Calculated properties

PtO (space group P42/mmc), (210) surface / r²SCAN+rVV10 / work function φ: 5.8 eV